Calculated properties

According to WC, RuCa2H6 (space group Fm-3m, #225) has a calculated energy gap of 2.39 eV.